* a single Bi adatom on Ir(100): DFT (PBEsol) (remark: the same calculation in r2SCAN+rVV10 missed its lab check on metal adatoms) adsorption energy from the free atom (negative if bound) -5.659 eV
* single P adatom on monolayer MoSe$_{2}$: HSE06+D3(BJ)//r2SCAN+rVV10 (remark: not checked against measurements) adsorption energy from the free atom (negative if bound) -0.669 eV
* single Au adatom on uncoated GaAs(110): rev-vdW-DF2 (remark: the same calculation in r2SCAN+rVV10 missed its lab check on metal adatoms) adsorption energy from the free atom (negative if bound) -2.245 eV
* single yttrium atom on the (111) face of palladium: RPBE (remark: the same calculation in r2SCAN+rVV10 missed its lab check on metal adatoms; the slab's magnetism may be an artefact) adsorption energy from the free atom (negative if bound) -5.945 eV
* lone Na atom adsorbed on H-covered Ge(100)-2×1 (two H per dimer, one on each Ge atom): rev-vdW-DF2 (remark: the same calculation in r2SCAN+rVV10 missed its lab check on metal adatoms; it lies within the top layers, so is no ordinary adatom) adsorption energy from the free atom (negative if bound) -1.129 eV
* atomic Au on a single PtS$_{2}$ sheet (1T polytype, isolated adatom): HSE06+D3(BJ)//r2SCAN+rVV10 (remark: the same calculation in r2SCAN+rVV10 missed its lab check on metal adatoms) adsorption energy from the free atom (negative if bound) -1.194 eV
* single silver atom on the (10$\bar{1}$0) face of ruthenium: RPBE (remark: the same calculation in r2SCAN+rVV10 missed its lab check on metal adatoms; the program warned about an electronic state; the slab's magnetism may be an artefact) adsorption energy from the free atom (negative if bound) -2.263 eV
* single Co adatom on uncoated NiAl(110): rev-vdW-DF2 (remark: the same calculation in r2SCAN+rVV10 missed its lab check on metal adatoms) adsorption energy from the free atom (negative if bound) -3.569 eV
* atomic Nb on a single ZrS$_{2}$ sheet (1T polytype, isolated adatom): rev-vdW-DF2 (remark: the same calculation in r2SCAN+rVV10 missed its lab check on metal adatoms) adsorption energy from the free atom (negative if bound) -5.751 eV
* single niobium atom on the (111) face of silver: r2SCAN+rVV10 (remark: this method missed its lab check on metal adatoms) adsorption energy from the free atom (negative if bound) -2.559 eV
* a single Mo adatom on Al(111) with Bi in a quarter of its top layer: r2SCAN+rVV10 (remark: this method missed its lab check on metal adatoms; a lower site may have been missed; the adatom is metastable, as it's lower once it enters or rearranges the surface; the adatom is partly embedded, or the surface buckles under it; the added element's arrangement is assumed) adsorption energy from the free atom (negative if bound) -3.813 eV
* Mn single adatom on one-layer WS$_{2}$, 3% biaxial stretch: DFT (PBEsol) (remark: the same calculation in r2SCAN+rVV10 missed its lab check on metal adatoms; a closer site of lower spin may have been missed; functionals disagree on its spin) adsorption energy from the free atom (negative if bound) -1.080 eV
* a single Co adatom on Cu(100) with Bi in a quarter of its top layer: RPBE (remark: the same calculation in r2SCAN+rVV10 missed its lab check on metal adatoms; the adatom is metastable, as it's lower once it enters or rearranges the surface; the added element's arrangement is assumed) adsorption energy from the free atom (negative if bound) -2.221 eV
* single Ta adatom on monolayer h-BN under 3% of biaxial tension: rev-vdW-DF2 (remark: the same calculation in r2SCAN+rVV10 missed its lab check on metal adatoms) adsorption energy from the free atom (negative if bound) -0.933 eV
* a single Ta adatom on bare β-Si3N4(0001): HSE06+D3(BJ)//r2SCAN+rVV10 (remark: the same calculation in r2SCAN+rVV10 missed its lab check on metal adatoms; the surface is metastable, as it has a lower form) adsorption energy from the free atom (negative if bound) -8.812 eV
* a single In adatom on Ta(110): RPBE (remark: the same calculation in r2SCAN+rVV10 missed its lab check on metal adatoms) adsorption energy from the free atom (negative if bound) -2.441 eV
* a single Y adatom on Hf(0001): DFT (PBEsol) (remark: the same calculation in r2SCAN+rVV10 missed its lab check on metal adatoms) adsorption energy from the free atom (negative if bound) -4.772 eV
* a single Ga adatom on Si(100)-(2×1), with one H on each dimer atom: r2SCAN+rVV10 (remark: this method missed its lab check on metal adatoms) adsorption energy from the free atom (negative if bound) -1.134 eV
* one Mo adatom on strained Pt(111) (ε$_{xx}$ = ε$_{yy}$ = +3%): RPBE (remark: the same calculation in r2SCAN+rVV10 missed its lab check on metal adatoms; the program warned about an electronic state) adsorption energy from the free atom (negative if bound) -4.889 eV
* Mn/TiN(111) (single adatom, 1 ML NH adsorbed at next-layer N sites): RPBE (remark: the same calculation in r2SCAN+rVV10 missed its lab check on metal adatoms; functionals disagree on its spin; an idealized termination) adsorption energy from the free atom (negative if bound) -1.541 eV
* single zirconium atom on the (111) face of gold: RPBE (remark: the same calculation in r2SCAN+rVV10 missed its lab check on metal adatoms; the adatom is metastable, as it's lower once it enters or rearranges the surface) adsorption energy from the free atom (negative if bound) -4.215 eV
* single bismuth atom on the (0001) face of titanium: RPBE (remark: the same calculation in r2SCAN+rVV10 missed its lab check on metal adatoms) adsorption energy from the free atom (negative if bound) -3.634 eV